Computed values

orthorhombic GaAu2Ge2 (Cmc2_1); r2SCAN; lowest zone-center optical phonon frequency (negative if imaginary): 37.12 cm⁻¹
tetragonal WMoO6 (P4mm), -3% biaxial strain in the (001) plane; r2SCAN; lowest zone-center optical phonon frequency (negative if imaginary): -165.4 cm⁻¹
tetragonal Al3W (I4/mmm); PBEsol; lowest zone-center optical phonon frequency (negative if imaginary): 187.3 cm⁻¹
tetragonal Co5VMo4 (P4/mmm); MACE-MPA-0 (machine-learned potential); lowest zone-center optical phonon frequency (negative if imaginary): 56.30 cm⁻¹
tetragonal CO2 (P4_2/mnm); SevenNet-0+D3(BJ) (machine-learned potential); lowest zone-center optical phonon frequency (negative if imaginary): 107.3 cm⁻¹
triclinic C7H10NO5P (P-1); r²SCAN+D3(BJ); lowest zone-center optical phonon frequency (negative if imaginary): 50.83 cm⁻¹
trigonal Sn4Cd2Se5Te (P3m1); PET-OMAD-S (machine-learned potential); lowest zone-center optical phonon frequency (negative if imaginary): 32.61 cm⁻¹
hexagonal Cr3La2Si (P6_3/mmc); MACE-MPA-0 (machine-learned potential); lowest zone-center optical phonon frequency (negative if imaginary): -46.33 cm⁻¹